First-principles data

crystal & case & theory & remark & binding energy E_b of the hafnium 4f7/2 level with respect to the vacuum level of the surface without adsorbates (calibrated to one measured line) [eV] \\
\hline
bare, unpassivated (1̄11) surface of the monoclinic polymorph of HfO₂ & surface Hf atom (bonded to 6 O, and to O of the adsorbate; 1.3 Å below the adsorbate-free surface's top heavy atom) beside intact adsorbed iPrOH, coverage 0.76 per nm² & PBEsol ΔSCF on r2SCAN+rVV10 geometries & its lab check passed, but had no case like this; its calibration, in a metal, may not carry over; less sure for a transition metal in a compound & 21.28 \\